Within r2SCAN, Ni2ZnSi (space group Fm-3m) is found to have an atomic volume of 11.1 Å³/atom.

Within r2SCAN, LaMnNiC2 (space group I-4m2) is found to have an atomic volume of 12.4 Å³/atom.